Computed values

Rb2Co3Ga13 in Cmcm, (010)-oriented surface, NSP calculation / r²SCAN+rVV10 / work function 1.56 eV
NaLiMgSiTe4 in I-4 / r²SCAN+rVV10 / volume 31.4 Å³/atom
Ir6BeZnGa4 in P4mm, (110)-oriented surface / PBEsol / work function 5.12 eV
AuSc17Ga6O36 in P1 / HSE06 / calculated band gap with spin-orbit coupling 3.10 eV / density 4.73 g/cm³ / energy above competing phases 40 meV/atom
Ac2O3 in P-3m1, (01-11)-oriented surface / r²SCAN+rVV10 / surface energy 0.88 J/m2
WCd7As16 in I222 / r²SCAN+rVV10 / shear modulus 21 GPa / Young's modulus 54 GPa
BaMg2Sb2 in P-3m1 / r²SCAN / density 4.38 g/cm³ / energy above competing phases -112 meV/atom / cohesive energy 3.08 eV/atom; vs experiment: density = 4.47 g/cm³ (Al2CaSi2 type, X-ray density)
CuZnBeSi4BN8 in Pmn21, iron-for-boron substitution / the study of a defect (r²SCAN, against HSE06's band edges) / defect's formation energy in mid-gap, under the growth that favours it 0.39 eV
Al2(NH)(NH2)N in P21 / HSE06 / calculated band gap 4.88 eV
CuAl2PN4 in Pnma, (011) surface / r²SCAN / surface energy 1.89 J/m2
Zn5In4As4Te5 in Imm2 / r²SCAN with spin-orbit coupling / share of Rashba's pattern in the conduction edge's spins in r2SCAN 0.00 % / valley splitting of the valence edge in r2SCAN 0.000 meV
CsLiB2C14 in Amm2 / r²SCAN / formation energy -0.12 eV/atom